Computed values

According to r²SCAN+SOC, Ca$_{2}$RuIr$_{3}$Si$_{4}$ (space group P$\bar{4}$m2, No. 115) has a D(E) averaged from about 0.4 eV below to about 0.4 eV above E$_{F}$ of 0.428 states/eV per atom.
According to WC, the (110) Ti$_{2}$Pd$_{2}$InBi surface (space group I$\bar{4}$2d, No. 122) (film thickness 6.6 Å) (remark: doubtful: it includes the strain energy of another functional's geometry) has a surface energy per unit area of 1.60 J m⁻².
At the PET-OMAD-S (machine-learned potential) level, the (001) surface of HfB12 (space group Fm-3m) (3.7 Å film) shows a surface energy per unit area of 3.59 J m⁻².
At the rev-vdW-DF2 level, the (001) SrPb$_{2}$F$_{6}$ surface (space group Immm, No. 71) (film thickness 18.6 Å) shows an electron affinity χ of 2.19 eV.
According to HSE06 hybrid DFT, RuH (space group Fm$\bar{3}$m, No. 225) has a D(E) averaged from about 0.2 eV below to about 0.2 eV above E$_{F}$ of 0.434 states/eV per atom and a mean carrier speed at the Fermi energy of 7.546 10⁵ m/s.
According to WC, a neutral Sr-site vacancy (site 1 of 2) in Sr$_{2}$LaInTe$_{4}$ (space group P2/m, No. 10) (pure-element reservoirs, 32-atom supercell) (remark: doubtful: it includes the strain energy of another functional's geometry) has a formation energy E$_{f}$ of 4.49 eV.
According to TASK, MoBr$_{4}$ (space group C2/m, No. 12) has a net magnetic moment μ of 0.20 Bohr magnetons per atom.
At the TM level, phenacite-type Ge$_{3}$N$_{4}$ shows a calculated E$_{g}$ of 2.44 eV.